Crystal & Space group & Case & Theory & Remark & Result \\
\hline
LaCrF6 & Fm-3m & (001) surface, 4.2 Å film & r2SCAN meta-GGA & - & largest spin moment on one atom 2.458 μB \\
iron germanide (Fe$_5$Ge) & P$\bar{3}$m1, #164 & (11$\bar{2}$0) surface, 8.0 Å thick film & SOGGA & doubtful: it includes the strain energy of another functional's geometry & surface energy 2.60 J/m² \\
magnesium manganese iodide (Mg$_2$MnI$_6$) & P$\bar{3}$1m, #162 & nanosheet, 2L & HISS & - & largest spin moment on one atom 4.734 μB \\
cobalt nickel silicide (Co$_3$NiSi$_8$) & P4/mmm, #123 & manganese-on-cobalt substitution (Mn$_{Co}$) (site 1 of 2), substitution level 1/12 & r2SCAN+rVV10 & - & density of states within about 0.4 eV of the Fermi level 0.326 states/eV per atom \\
lutetium tungsten nitride (LuWN$_3$) & C2/c, #15 & - & r2SCAN meta-GGA & - & formation energy -1.21 eV per atom \\
lead zirconium titanium oxide (Pb$_2$ZrTiO$_6$) & R3m, #160 & gallium-on-titanium substitution (Ga$_{Ti}$), substitution level 1/4 & r2SCAN+rVV10+SOC & - & substitution energy 5.93 eV \\
TiBi2 & Fddd & (100) surface, 8.6 Å film & r2SCAN+SOC & - & work function 4.15 eV \\
Zr-Au-Ga compound ZrAuGa$_2$ & P4/mmm, #123 & cadmium-on-gallium substitution (Cd$_{Ga}$), substitution level 1/16 & rev-vdW-DF2 & doubtful: it includes the strain energy of another functional's geometry & substitution energy 0.58 eV \\
Ti3Ni2 & P4/mmm & (110) surface, 4.2 Å film & DFT (PBEsol) & - & density of states within about 0.2 eV of the Fermi level 1.224 states/eV per atom \\
cesium lead thallium bromide (CsPbTlBr$_6$) & P312, #149 & - & PBEsol+D3(BJ) & - & electron effective mass 1.56 electron masses \\
ScPt3Al2 & P63/mmc & (10-10) surface, 11.1 Å film & DFT-LDA & - & computed band gap 0.00 eV \\
titanium molybdenum silicide (TiMo$_2$Si$_6$) & C222, #21 & - & r2SCAN-L & - & density of states within about 0.4 eV of the Fermi level 0.346 states/eV per atom \\
Mg-Zr-Ti compound MgZr$_2$Ti & P4/mmm, #123 & neutral zirconium-on-titanium antisite (Zr$_{Ti}$), 36-atom supercell, referenced to the pure elements & SOGGA & doubtful: it includes the strain energy of another functional's geometry & formation energy 0.07 eV \\
Ga$_2$SSe & R3m, #160 & - & r2SCAN meta-GGA & - & computed band gap 1.67 eV \\
AcHO$_2$ & P2$_1$/m, #11 & - & HSE06 hybrid DFT & - & volume 14.9 Å³ per atom \\
Ca-Pd-Au compound Ca$_2$PdAu & Fm$\bar{3}$m, #225 & (110) surface, 5.0 Å thick film & BEEF-vdW & doubtful & density of states within about 0.2 eV of the Fermi level 0.500 states/eV per atom \\